First-principles data

With rev-vdW-DF2, we obtain for PtGeSb₂Te₅ (P3m1, trigonal) (-1.5% (0001) biaxial strain) a lattice constant a of 4.098 Å, a length of lattice vector c of 17.27 Å, a mass per unit volume of 7.599 g cm⁻³, an average nearest-neighbor distance of 2.891 Å, a distance from platinum to the closest atom in its first coordination shell of 2.753 Å and a longest center-to-vertex distance in the Pt coordination polyhedron of 2.757 Å.